Calculated properties

According to r2SCAN + SOC, ThIrSb (F-43m) has a valence spin splitting of 18 meV and a conduction spin splitting of 0.00 meV. According to r2SCAN shifted to the HSE06 gap, Cs4CuGe2O7 (P-1) has an onset of direct absorption at 1 per μm of 3.89 eV, a theoretical onset above band gap of 0.04 eV, an onset of direct absorption at 10 per μm of 5.39 eV, a direct absorption at 589 nm of 0.00 per μm and an efficiency of an ideal solar cell 0.5 μm thick by direct absorption of 0.1 %. At the DFT-r2SCAN level, tetragonal Pd$_2$AgTl (P4/mmm, no. 123) shows a mean Bader charge (Pd) of -0.22 e, a mean Bader charge (Ag) of 0.07 e and a mean Bader charge (Tl) of 0.37 e. According to DFT-r2SCAN, orthorhombic Mg$_{14}$CrAl (Amm2, no. 38) has a net magnetic moment of 0.00 μB/atom. According to DFT-r2SCAN, monoclinic Rb$_3$Y$_2$InO$_6$ (C2/m, no. 12) has an electrons per atom (filled shells, Rb 4p) of 5.9, a band centre from the valence band top (filled shells, Rb 4p) of -9.93 eV, an electrons per atom (filled shells, Y 4d) of 1.2, a band centre from the valence band top (filled shells, Y 4d) of -1.65 eV, an electrons per atom (filled shells, In 5s) of 0.7 and a band centre from the valence band top (filled shells, In 5s) of -4.70 eV. At the DFT-r2SCAN level, La5As2O10Cl (C2/m) shows an electrons per atom (filled shells, As 4p) of 1.8, a band centre from the valence band top (filled shells, As 4p) of -3.67 eV, an electrons per atom (filled shells, O 2p) of 4.8, a band centre from the valence band top (filled shells, O 2p) of -2.23 eV, an electrons per atom (filled shells, Cl 3p) of 5.5 and a band centre from the valence band top (filled shells, Cl 3p) of -2.22 eV. At the DFT-r2SCAN level, hexagonal TiPtGa (P6$_3$/mmc, no. 194) shows a sizes of spin moments (with spin-orbit coupling, Ti) of 0.42 μB. At the GW (G0W0 from r2SCAN) level, orthorhombic zinc gallium oxide (Imma, no. 74) shows a theoretical least direct gap of 3.95 eV, a quasiparticle weight at valence top of 0.78, a quasiparticle weight at conduction bottom of 0.84, a theoretical band gap with spin-orbit coupling of 3.95 eV and a theoretical least direct gap with spin-orbit coupling of 3.95 eV. According to r2SCAN+rVV10, monoclinic K$_3$NaAu$_2$As$_2$ (Pm, no. 6) has an electron density of states mass of 0.40 m_e, an effective density of conduction states at 300 K of 6.4e+18 per cm³, a distance to the next conduction band of 0.57 eV, a hole mass of 1.8 m_e, a hole density of states mass of 1.9 m_e and an effective density of valence states at 300 K of 6.4e+19 per cm³. According to r2SCAN+U, BaCdCoF6 (P-31c) has an electron mass (in the ab plane) of 0.56 m_e and an electron mass (along c) of 0.63 m_e. According to DFT-r2SCAN, monoclinic Nb$_2$S (C2/m, no. 12) has an interband ε2 (3 eV) of 16 and an interband ε2 (5 eV) of 9.8. According to r2SCAN+U, Sr3CrV2O9 (P-3m1) has an absorption of a small sphere in water (400 to 700 nm) of 7.6 μm²/μm³ and an absorption of a small sphere in water (700 to 1350 nm) of 2.3 μm²/μm³. According to DFT-r2SCAN, orthorhombic YbAcON (Pca2$_1$, no. 29) has an electrons per atom (filled shells, Ac 5f) of 0.3, a band centre from the valence band top (filled shells, Ac 5f) of -3.18 eV, an electrons per atom (filled shells, O 2p) of 4.8, a band centre from the valence band top (filled shells, O 2p) of -5.19 eV, an electrons per atom (filled shells, N 2p) of 3.9 and a band centre from the valence band top (filled shells, N 2p) of -2.88 eV. According to r2SCAN+rVV10, rhombohedral SrPd$_2$Bi (R$\bar{3}$m, no. 166) has a wavelength (dip in reflectance) of 420 nm and a reflectance (dip in reflectance) of 31 %. At the DFT-r2SCAN level, orthorhombic Ti$_3$Pt$_4$Al (Pmma, no. 51) shows a states at the Fermi level of 0.65 per eV per atom. At the DFT-r2SCAN level, Sr3Ag (Pnma) shows a formation energy of -0.15 eV/atom. According to DFT-r2SCAN, cubic MgRhIrZn (F$\bar{4}$3m, no. 216) has a states at the Fermi level of 0.58 per eV per atom. According to r2SCAN+rVV10, rhombohedral K$_3$Sc$_3$CrTe$_8$ (R$\bar{3}$m, no. 166) has an electrons per atom (filled shells, K 3p) of 6.0, a band centre from the Fermi level (filled shells, K 3p) of -14.10 eV, an electrons per atom (filled shells, Sc 3d) of 1.7, an electrons per atom (filled shells, Cr 3d) of 4.8, a band centre from the Fermi level (filled shells, Cr 3d) of -1.71 eV and an electrons per atom (filled shells, Te 5s) of 1.8. At the DFT-r2SCAN level, trigonal InGa$_3$N$_4$ (P3m1, no. 156) shows an electron mass (in the ab plane) of 0.15 m_e and an electron mass (along c) of 0.14 m_e. According to DFT-HSE06, triclinic Ca$_3$AlTi$_2$Si$_3$O$_{14}$F (P$\bar{1}$, no. 2) has a theoretical band gap of 4.80 eV. According to r2SCAN+rVV10, triclinic KAgHg$_2$Cl$_8$ (P$\bar{1}$, no. 2) has a nearest neighbours (Ag–Cl) of 2.32 Å, a nearest neighbours (Hg–Cl) of 2.32 Å and a nearest neighbours (K–Cl) of 3.00 Å. According to r2SCAN+rVV10, tetragonal LaSnSb$_2$ (P4/mmm, no. 123) has a states at the Fermi level of 0.57 per eV per atom. At the DFT-r2SCAN level, monoclinic lithium lanthanum orthosilicate (P2$_1$/c, no. 14) shows an electron mass (along b) of 0.83 m_e, an electron mass (at 9° from the normal to the ab plane) of 0.87 m_e and an electron mass (at 9° from a) of 1.1 m_e. According to DFT-r2SCAN, tetragonal Cu$_2$GeSe$_4$ (I$\bar{4}$2m, no. 121) has a mean Bader basin volume (Cu) of 14.3 Å³, a mean Bader basin volume (Ge) of 16.0 Å³ and a mean Bader basin volume (Se) of 28.3 Å³. According to GW (G0W0 from r2SCAN), cubic Cs$_2$NaErCl$_6$ (Fm$\bar{3}$m, no. 225) (remark: 4f levels left out) has a theoretical band gap of 8.67 eV. According to r2SCAN+rVV10, orthorhombic Ba$_3$Ag$_4$As$_4$ (Immm, no. 71) has an interband ε2 (3 eV) of 15 and an interband ε2 (5 eV) of 6.6. According to DFT-HSE06, orthorhombic Ba$_2$Ag$_3$P$_4$ (Ibam, no. 72) has a theoretical band gap of 0.00 eV. According to DFT-r2SCAN, orthorhombic BaPd (Cmcm, no. 63) has a bulk modulus of 34 GPa. According to r2SCAN+rVV10 shifted to the HSE06 gap, C18H20Cu2I2N2O4S2 (P-1) has a refractive index at 589 nm (at 41° from c) of 1.75, a refractive index at 589 nm (at 48° from b) of 2.00 and a refractive index at 589 nm (at 53° from c) of 2.01. According to DFT-r2SCAN, tetragonal Hf$_5$VFe$_4$ (P4/mmm, no. 123) has a net spin moment (with spin-orbit coupling) of 0.17 μB per formula unit. According to DFT-r2SCAN, cubic SrCu$_4$F$_{12}$ (Im$\bar{3}$, no. 204) has a quadrupole coupling size (Cu) of 76.1 MHz, a highest NQR line (Cu) of 38.0 MHz, a field gradient Vzz (F) of 18.6 ×10²¹ V/m² and a field gradient's asymmetry (F) of 0.11. According to DFT-r2SCAN, orthorhombic Hf$_3$AlO (Cmcm, no. 63) has a shear modulus of 87.7 GPa, a Young's modulus of 222 GPa, a Poisson ratio of 0.27, a density of 11.7 g/cm³, a hydrostatic bulk modulus of 159 GPa and a universal anisotropy index of 0.69.